Simulation summary

Formula  Symmetry  System  experimental value  Method  Remark  Result
Cu3Al  P4/mmm  Sn substituting for Al, 1 in 8  -  revPBE  doubtful: it includes the strain energy of another functional's geometry  substitution energy E_sub 1.31 eV
δ′-niobium nitride  P6₃/mmc  (112̄0) surface plane, 7.5 Å thick layer  NbN (phase not stated): work function 3.92 eV  vdW-DF-cx  -  work function φ 3.72 eV
monoclinic In₂Al₈P₅Sb₂As₃  Cm  -  -  MACE-MPA-0 (machine-learned potential)  -  volume 24.0 Å³/atom
ZrSi2  -  (001) film, about 9 Å thick, with Ta for the outermost Zr  -  GGA-PBE  -  work function φ 4.48 eV
orthorhombic indium arsenide  Cmc2₁  with +1.2% equibiaxial strain applied parallel to (112̄0)  -  DFT-LDA  doubtful: the k-points may have missed a band edge, or a crossing of bands  calculated gap between the highest occupied and lowest unoccupied levels 0.021 eV
monoclinic HfZrTi₂S₈  P2/m  substitutional vanadium on the Ti site (site 1 of 2), site fraction 1/4  -  PBE+D3(BJ)  -  a-axis lattice constant 6.034 Å; length of lattice vector b 3.484 Å; c lattice constant 11.23 Å; mean dopant-site bond length (CN = 6) 2.402 Å; volume change per atom -1.262 %
MnSe  Fm-3m  (001) surface, 5.1 Å film  -  GGA-PBE  -  electronic DOS in a window of about ±0.2 eV centered on the Fermi energy 0.726 states/eV per atom; spin polarisation in the vicinity of the Fermi level -1.74 %; maximum atom-resolved spin moment 3.864 μ_B
rhombohedral In₅P₄Sb  R3m  (112̄0) surface plane, 6.4 Å thick layer  -  GGA-PBEsol  -  calculated minimum direct band gap 0.520 eV
RbAuBr3  C2/m  (010) surface, 11.2 Å film  -  GGA-PBE  -  electron affinity 5.36 eV
trigonal Li₂ClBr  P3m1  -  -  MS2  doubtful: it includes the strain energy of another functional's geometry  formation enthalpy -1.83 eV per atom
β-beryllium oxide  -  (001) surface plane, 4.0 Å thick layer  -  SevenNet-l3i5+D3(BJ) (machine-learned potential)  -  surface energy σ 2.19 J m-2
trigonal Al₂AsSb  P3m1  (112̄0) surface plane, 6.3 Å thick layer  -  MACE-MPA-0+D3(BJ) (machine-learned potential)  -  surface energy σ 0.66 J m-2
Rb4HCl3  P4/mmm  (110) surface, 9.7 Å film  -  GGA-PBE  -  E_vac − E_VBM 3.88 eV
tetragonal cadmium chloride  P4̄m2  sheet, layer number N = 1  -  r²SCAN+rVV10  -  electron band mass 0.56 m₀
monoclinic HZO  P2₁/m  (001) surface plane, 14.3 Å thick layer  -  HSE06@PBE  doubtful: the cells may differ in a second way, such as a distortion that only some of them made, so their differences needn't come from the stated change  calculated band gap E_g 5.50 eV
Mg3Sn  P63/mmc  (0001) surface, 7.7 Å film  -  DFT-LDA  -  work function φ 3.45 eV
hexagonal La₃Y  P6₃/mmc  (0001) surface plane, 6.0 Å thick layer  -  PET-OMAD-S (machine-learned potential)  -  surface energy σ 0.54 J m-2
K4NaAgCl6  Cmmm  -  -  PET-OMat-S (machine-learned potential)  doubtful: the cell and its end members may not have kept one structure  enthalpy of mixing ΔH_mix from the I4/mmm end members K₂NaCl₃ and K₂AgCl₃ -1.549 meV/atom
tetragonal KNa₃Te₂  P4̄m2  -  -  GGA-PBE  -  electron band mass 0.24 m₀
orthorhombic tin monoxide  Pmn2₁  -  SnO (P4/nmm): band gap 0.7 eV  HSE06@PBE  -  calculated band gap E_g 2.00 eV
2H-silicon carbide  P6₃mc  (101̄0) surface plane, 10.7-Å-thick slab passivated with hydrogen  -  PBEsol+D3(BJ)  doubtful: it includes the strain energy of another functional's geometry  surface energy referenced to the bulk and molecular H₂ 0.333 J m-2
trigonal Ga₂SeS  P3m1  -  -  PBEsol+D3(BJ)  -  calculated minimum direct band gap 1.122 eV
Pt3Hg  Pm-3m  (111) surface, 11.5 Å film  -  r²SCAN  -  electronic DOS in a window of about ±0.2 eV centered on the Fermi energy 0.956 states/eV per atom
tetragonal Al₂AsP  P4̄m2  -  -  GGA-PBE  -  maximum phonon frequency at Γ (simulation cell) 409.8 cm-1; enthalpy of mixing ΔH_mix from the F4̄3m end members AlP and AlAs 8.275 meV/atom